HfW2TiO8 (space group Imm2), at the lattice parameters of HfZr2TiO8
functional: LDA
electronic DOS in a window of about ±0.4 eV centered on the Fermi energy: 0.592 states/eV per atom
largest on-site spin moment: 0.000 μ_B

CuSnO3 (space group Pmma)
functional: LDA
electronic DOS in a window of about ±0.4 eV centered on the Fermi energy: 0.517 states/eV per atom
spin polarisation near the Fermi level: -32.29 %
largest on-site spin moment: 0.464 μ_B